Computed values

Task: estimate the GFN1-xTB (tight binding) result for Ge5Si9 (R3m) (-1.5% uniaxial strain along [0001]).
Answer: calculated band gap 0.3 eV

Task: estimate the DFT (LDA) result for trigonal HgZnS2 (P3m1) (-1% (0001) biaxial strain).
Answer: energy relative to the unstrained cell 1.632 meV/atom and mean in-plane stress, positive in tension -1.126 GPa

Task: estimate the DFT (LDA) result for cubic Ca2Sn (Fm-3m).
Answer: shear modulus (Hill average) 22.57 GPa, Young's modulus (Hill average) 55.77 GPa, elastic constant C11 71.35 GPa, elastic constant C12 17.05 GPa and elastic constant C44 19.94 GPa

Q: What does revPBE give for Ta2PtNiSi2 (P21/m)?
A: The density of states within about 0.4 eV of the Fermi level is 0.450 states/eV per atom.